Calculated properties

* a-GeSe2, one He atom, most favorable site in one cell, center to nearest glass atom 3.69 Å before insertion, shortest contact after insertion 3.70 Å for He–Se, no thermal motion: r2SCAN+rVV10 (remark: a learned potential made the glass) highest harmonic vibrational wavenumber of the guest in the rigid glass 80 cm⁻¹, harmonic wavenumber ν̃ of the 2nd highest guest mode in a rigid glass matrix 70 cm⁻¹
* uncoated RuAl(110) substrate, ordered monolayer of the phosphonic acid C8H19O3P (R-PO(OH)2 → RPO3H* + ½ H2, R = octyl), areal density 3.99 nm⁻², 1-molecule supercell: optB88-vdW on rev-vdW-DF2 geometries (remark: this kind of calculation missed its lab check; r2SCAN+rVV10's magnetism here may be an artefact; such changes were mostly too negative; noisy by about 0.05 eV) work function shift ΔΦ on coating -1.02 eV
* diamond-cubic germanium [Fd-3m], substitutional B atom adjacent to a substitutional Sb atom, ground-state structure at each charge state q: DD-r2SCAN lowest eigenvalue of the elastic dipole tensor in charge state 0 (positive for lattice expansion) -5.3 eV, second-largest principal component of the elastic dipole tensor for charge state 0 (positive if the defect expands the lattice) -5.3 eV, largest principal value of the elastic dipole tensor in charge state 0 (positive for lattice expansion) -4.1 eV
* monoclinic zirconium dioxide, Ca substituting for Zr adjacent to Ta substituting for Zr, charge 0, spin 1/2, about C1 symmetry, nucleus: Zr with 7 O at 2.04 to 2.27 Å, 2.13 Å from the atom with the most spin: r2SCAN on HSE06 geometries (remark: this charge is never the stable one; the isotropic part lacks core polarization; in a test radical the isotropic part was over 25% off the all-electron value) b(⁹¹Zr) (axial hf coupling, A∥ = a + 2b) 0.48 MHz
* bare Nb(110), ordered monolayer of the thiol C8H18S (R-SH → RS* + ½ H2, R = octyl), 4.34 molecules per nm², 1 per cell: rev-vdW-DF2 (remark: this kind of calculation missed its lab check) ML thickness (top atom of uncoated substrate to top atom of film, leaving out H) 10.2 Å
* chlorinated rutile TiO2(110), with 2.6 terminal Cl and 2.6 bridging Cl per nm², C atom (bonded to 2 H, C and S) of intact adsorbed EtSH, surface coverage 0.87 nm⁻²: HSE06 ΔSCF on r2SCAN+rVV10 geometries (remark: not checked against measurements) C 1s chemical shift relative to C bonded to 2 H, C and S in gas-phase ethyl mercaptan -0.24 eV
* VN (vanadium mononitride) [P-6m2], Mn interstitial migration: r2SCAN Bader charge on Mn at the saddle point 0.66 e, Mn magnetic moment at the saddle point 0.48 Bohr magnetons, defect relaxation volume in the saddle-point configuration 16.5 Å3, nearest manganese-vanadium distance at the transition state 1.73 Å, nearest manganese-nitrogen distance at the transition state 1.77 Å
* gaseous SnEt, name: ethyltin: G0W0@ωB97X-D3(BJ)//ωB97X-D3(BJ) (remark: not checked against measurements) ionisation energy of occupied level 1, counted from the highest, degenerate levels grouped 6.7 eV, ionisation energy of occupied level 2, counted from the highest, degenerate levels grouped 8.5 eV, ionisation energy of occupied level 3, counted from the highest, degenerate levels grouped 8.8 eV, ionisation energy of occupied level 4, counted from the highest, degenerate levels grouped 12.6 eV, ionisation energy of occupied level 5, counted from the highest, degenerate levels grouped 12.9 eV, ionisation energy of occupied level 6, counted from the highest, degenerate levels grouped 13.2 eV
* VSi2 [P6222], C40 structure, in tension along [2-1-10], other stresses relaxed: PBEsol true stress at 15% elongation 30.4 GPa, true stress at 17.5% elongation 31.5 GPa, true stress at 20% elongation 31.5 GPa, true stress at 22.5% elongation 30.9 GPa, true stress at 25% elongation 29.8 GPa
* missing O atom with Se added, near the boundary of amorphous Al2O3 on amorphous InGaZnO4, within non-crystalline InGaZnO4, 0.2 Å from interface no. 1: r2SCAN (remark: one site in one model; the glass itself may hold the carrier; the passivant doesn't stay bonded at the defect; includes a wider rearrangement of the stack; an unsure charge correction; its depth differs with its charge; the same calculation in HSE06 missed its lab check) +6/+4 trap level above the valence band edge of amorphous InGaZnO4 0.32 eV
* CaSi2 (calcium disilicide) [R-3m], antisite disorder, chemical long-range order 0.75 on a scale from 0 for random to 1 for ordered, stationary atoms, mean over directions: LDA + Kubo-Greenwood on PBEsol geometries (remark: not checked against measurements; the true value may be far higher, owing to localization; functionals differ widely on it; the lattice partly rebuilt itself on relaxing) ρ0 556 μΩ-cm
* interfacial Ru at coincident W(001)/TiN(001), area per solute 0.80 nm², supercell with 8:9 surface cells, rotation angle 45°, in-plane strains in TiN of -0.2% and -0.2%: r2SCAN (remark: not checked against measurements; an idealized interface, with no sites tried inside the TiN) energy change on moving the solute from a substitutional site in bulk W to the most stable segregation site -1.84 eV